Simulation summary

We ran PBEsol on r²SCAN+rVV10 geometries on a substrate-free HfO2 film with a thickness of 6 cation layers, cut parallel to the (111) plane of the polar Pca21 crystal (polar axis c, with 1 × (OH⁻ added on the positive face and H⁺ added on the negative face), doped with 1 La for Hf and 1 interstitial H per 45 Å² cell, dopants in the outermost cation layer at the polarization's negative face) (remark: not checked against measurements) and found that its E_sol vs. La2O3 (hexagonal, consumed), H2O (consumed) and HfO2 (monoclinic, released) is -1.702 eV per La.